Computed values

- rock-salt ScAs in Fm-3m, electrons: r2SCAN + spin-orbit coupling (remark: The undoped crystal's own electrons and holes change the coefficient by 10 μV/K or more up to 10²¹ per cm³ at 300 K, up to 10²¹ at 600 K and up to 10²¹ at 900 K, and the second set's often at heavier doping and lower temperature too. Those values hang on the overlap, and on giving electrons and holes the same relaxation time. r2SCAN can close a real gap. HSE06 gives these bands no gap) (PF/τ)_max (300 K) 0.90 ×10¹⁰ W/(m K² s), (PF/τ)_max (600 K) 3.5 ×10¹⁰ W/(m K² s), (PF/τ)_max (900 K) 7.5 ×10¹⁰ W/(m K² s)
- anti-Ruddlesden-Popper Sr4Sb2O, n-type carriers: r2SCAN + spin-orbit coupling thermopower at 300 K for a doping level of 1e+18 cm⁻³ -340 μV K⁻¹, thermopower at 300 K for a doping level of 1e+19 cm⁻³ -158 μV K⁻¹, thermopower at 300 K for a doping level of 1e+20 cm⁻³ -47 μV K⁻¹
- Ta2Ca2O7 in C2/m, monoclinic, for T = 600 K: r²SCAN wavenumber below which vibrational modes carry 50% of the heat current 47 cm^-1, wavenumber below which vibrational modes carry 90% of the heat current 256 cm^-1
- BaPbGeO4 in P212121, at 300 K: r²SCAN third- to second-order force ratio F3/F2 in percent at classical thermal displacements 18, percent of heat-carrying phonon scattering due to four-phonon processes 14, Wigner coherence term as a percentage of total κL 19
- VNb6Tl2Cl18 in R-3, rhombohedral: r2SCAN+U phonon free energy at 50 K 34 meV/atom, phonon free energy at 100 K 30 meV/atom, phonon free energy at 200 K 11 meV/atom, phonon free energy at 298 K -18 meV/atom, phonon free energy at 600 K -149 meV/atom, phonon free energy at 1000 K -383 meV/atom
- InGaF6 in R-3, at 600 K: r²SCAN κ_lat (a axis) 2.9 W/mK, κL along b 2.9 W/mK, lattice thermal conductivity along the c axis 3.9 W/mK
- TiO5S in C2/c, monoclinic, n-type carriers: HSE06 + spin-orbit coupling thermopower at 300 K for a doping level of 1e+18 cm⁻³ -629 μV K⁻¹, thermopower at 300 K for a doping level of 1e+19 cm⁻³ -432 μV K⁻¹, thermopower at 300 K for a doping level of 1e+20 cm⁻³ -250 μV K⁻¹, thermopower at 300 K for a doping level of 1e+21 cm⁻³ -127 μV K⁻¹
- GaInAsP in R3m, rhombohedral: r2SCAN+rVV10 mean force-constant self-term for In 166 N/m, mean force-constant self-term for Ga 134 N/m, mean force-constant self-term for As 187 N/m, mean force-constant self-term for P 154 N/m
- MgTi2O10P2 in P21/c, monoclinic: r²SCAN percent change in lattice parameter a per 1% change in volume 0.19, per cent change in b-axis length for a unit-cell volume change of 1 per cent 0.43, relative change in cell parameter c (%) for a relative volume change of 1% 0.49
- W2Se3S in P-6m2, hexagonal: HSE06 + spin-orbit coupling undoped thermopower S at 600 K with relaxation time inversely proportional to the DOS -498 μV K⁻¹, undoped thermopower S at 900 K with relaxation time inversely proportional to the DOS -370 μV K⁻¹
- ZrMg6S8 in Fm-3m, cubic, n-type carriers: HSE06 + spin-orbit coupling thermopower at 900 K for a doping level of 1e+18 cm⁻³ -766 μV K⁻¹, thermopower at 900 K for a doping level of 1e+19 cm⁻³ -568 μV K⁻¹, thermopower at 900 K for a doping level of 1e+20 cm⁻³ -370 μV K⁻¹, thermopower at 900 K for a doping level of 1e+21 cm⁻³ -174 μV K⁻¹
- Bi2Pd3S2 in I213, cubic: r²SCAN plasma frequency 3.4 eV, root-mean-square Fermi velocity 0.65 ×10⁶ m/s, N(EF) for both spins 0.22 per eV per atom, Eliashberg coupling constant λ 0.38, transport EPC parameter 0.38, phonon energy at which the cumulative transport electron-phonon coupling reaches half its total 6.8 meV
- Ti2Zn3O7 in Cmc21, orthorhombic: r²SCAN phonon free energy at 50 K 63 meV/atom, phonon free energy at 100 K 61 meV/atom, phonon free energy at 200 K 52 meV/atom, phonon free energy at 298 K 35 meV/atom, phonon free energy at 600 K -54 meV/atom, phonon free energy at 1000 K -228 meV/atom
- Al2YbS4 in Cccm, orthorhombic, for T = 600 K: r²SCAN third- to second-order force ratio F3/F2 in percent at classical thermal displacements 23, percent of heat-carrying phonon scattering due to four-phonon processes 17, Wigner coherence term as a percentage of total κL 14
- BaPt2S4 in P21/m: r²SCAN u_rms(Ba) along a at 298 K 0.123 Å, u_rms(Ba) along b at 298 K 0.130 Å, u_rms of Ba along c at 298 K 0.107 Å, u_rms(Pt) along a at 298 K 0.076 Å, u_rms(Pt) along b at 298 K 0.077 Å, u_rms of Pt along c at 298 K 0.098 Å
- CuBaF4 in Cmc21, orthorhombic, for T = 300 K: r²SCAN wavenumber below which vibrational modes carry 50% of the heat current 43 cm^-1, wavenumber below which vibrational modes carry 90% of the heat current 243 cm^-1